Computed values

[HSE06-D3//r2SCAN+rVV10] ZrCp(NMe2)3 adsorbed on hydroxylated wurtzite ZnO(10-10), with 3.0 terminal OH, 3.0 bridging OH and 3.0 H2O per nm², coverage 0.75 per nm², reacted: ZrC11H24N3 (with H from the surface, on O) (remark: not checked against measurements; other products may be lower): energy change on reactive adsorption of the gas-phase molecule (negative if exothermic) = -1.59 eV
[r2SCAN+rVV10] dimethylaminosilane on a clean ruthenium (0001) surface, coverage 0.99 per nm², reacted: split into SiC2H6N (on Ru) and 3 × H (on Ru), 3 Si-H bonds opened (remark: this method missed its lab check): energy change on reactive adsorption of the gas-phase molecule (negative if exothermic) = -4.33 eV
[rev-vdW-DF2] NF3 adsorbate on a clean NiSi(010) substrate, space group Pnma (No. 62, standard setting), b shortest, coverage 0.89 per nm², reacted: split into N (on Ni and Si) and 3 × F (on Si), 3 F-N bonds opened (remark: not checked against measurements; the thin slab distorts; the surface is metastable, as it has a lower form; other products may be lower): energy change on reactive adsorption of the gas-phase molecule (negative if exothermic) = -11.41 eV
[rev-vdW-DF2//r2SCAN+rVV10] F2 adsorbed on amorphous Si3N4 with 4.3 NH2 and 4.3 NH per nm², coverage 0.86 per nm², reacted: split into 2 × F (on Si), 1 F-F bond opened (remark: not checked against measurements; one small patch, and a learned potential made the glass; the surface is metastable, as it has a lower form): energy change on reactive adsorption of the gas-phase molecule (negative if exothermic) = -5.39 eV
[vdW-DF2] EtSH/W(110) (clean surface), coverage 0.88 per nm², reacted: split into C2H5S (on W) and H (on W), 1 S-H bond opened (remark: the same calculation in r2SCAN+rVV10 missed its lab check; other products may be lower): energy change on reactive adsorption of the gas-phase molecule (negative if exothermic) = -2.42 eV
[rev-vdW-DF2] TaF5 on unpassivated C54-TiSi2(001), coverage 0.64 per nm², reacted: split into TaF4 (on Si and Ti) and F (on Ti), 1 Ta-F bond opened (remark: not checked against measurements; the thin slab distorts; counts from the monomer, though the vapour can be largely dimers; the surface is metastable, as it has a lower form; other products may be lower): energy change on reactive adsorption of the gas-phase molecule (negative if exothermic) = -3.41 eV
[rev-vdW-DF2] F2 on an otherwise clean Rh(111) surface, coverage 1.01 per nm², reacted: split into 2 × F (on Rh), 1 F-F bond opened (remark: the same calculation in r2SCAN+rVV10 missed its lab check): energy change on reactive adsorption of the gas-phase molecule (negative if exothermic) = -5.19 eV
[r2SCAN+rVV10] aniline adsorbed on GaN(0001), with OH on three in four of the top Ga atoms and H2O on the rest, coverage 0.95 per nm², reacted: C6H8N (with H from the surface, unbound) (remark: not checked against measurements; the slab has an unscreened polarization field; the surface is metastable, as it has a lower form; other products may be lower): energy change on reactive adsorption of the gas-phase molecule (negative if exothermic) = -0.92 eV
[r2SCAN+rVV10] FNO adsorbed on bare Cu(111), coverage 1.14 per nm², reacted: split into F (on Cu) and NO (on Cu), 1 F-N bond opened (remark: this method missed its lab check): energy change on reactive adsorption of the gas-phase molecule (negative if exothermic) = -2.35 eV
[RPBE-D3//r2SCAN+rVV10] NH2 adsorbed on the α-cristobalite SiO2 (101) surface with 2.4 OSiMe3 nm⁻² and 2.4 OH nm⁻², coverage 0.61 per nm², reacted: its N on 1 Si, CH3 came loose from the slab, and in the surface 1 Si-C bond opened (remark: not checked against measurements; one of several forms of this termination; other products may be lower): energy change on reactive adsorption of the gas-phase molecule (negative if exothermic) = -0.85 eV
[rev-vdW-DF2//r2SCAN+rVV10] SiMe3(NHSiMe3) adsorbed on bare AlN(10-10), coverage 0.59 per nm², reacted: split into Si2C5H16N (on Al and N) and CH3 (on Al), 1 Si-C bond opened (remark: not checked against measurements; other products may be lower): energy change on reactive adsorption of the gas-phase molecule (negative if exothermic) = -3.36 eV
[RPBE-D3//r2SCAN+rVV10] CF2 adsorbed on Si(100)-(2×1), with one Cl on each dimer atom, coverage 0.85 per nm², reacted: its C on 2 Si, inserted into a surface bond, and in the surface 1 Si-Si bond opened (remark: not checked against measurements; other products may be lower): energy change on reactive adsorption of the gas-phase molecule (negative if exothermic) = -1.61 eV